Calculated properties

1. Ca$_3$Cu$_2$ intermetallic (P4/mbm, no. 127), platinum dopant on a copper site, 1 in every 12 substituted: r²SCAN+SOC density of states within about 0.4 eV of the Fermi level 0.628 states/eV per atom
2. NpAl4 (C2/c), Zn substituting for Al (12-fold site), 1 in 24: r²SCAN (remark: not the ground state) density of states within about 0.4 eV of the Fermi level 0.449 states/eV per atom, spin polarisation near the Fermi level 16.02 %, net spin moment of the cell 24.09 μB, largest spin moment on one atom 3.719 μB
3. InAlPSb (P2$_1$/m, no. 11), neutral phosphorus on the antimony site, 32-atom simulation cell: r²SCAN density of states within about 0.4 eV of the Fermi level 0.262 states/eV per atom
4. MnNiN2 (I-42d), Cu substituting for Ni, 1 in 8: optB88-vdW density of states within about 0.4 eV of the Fermi level 0.706 states/eV per atom
5. MgPt9Al2 (P4/mmm), neutral Mg-on-Pt antisite (site 2 of 4), 48-atom cell: HSE12s density of states within about 0.4 eV of the Fermi level 0.468 states/eV per atom
6. MgTi2C (R3m): r²SCAN density of states within about 0.4 eV of the Fermi level 0.686 states/eV per atom
7. calcium platinum gallium silicide (Ca$_2$Pt$_7$GaSi$_3$) (I$\bar{4}$m2, no. 119): HSE density of states within about 0.4 eV of the Fermi level 0.211 states/eV per atom
8. strontium ruthenium germanide (SrRuGe$_3$) (P6$_3$/mmc, no. 194), neutral strontium vacancy, 30-atom simulation cell: GGA-PBEsol density of states within about 0.4 eV of the Fermi level 0.443 states/eV per atom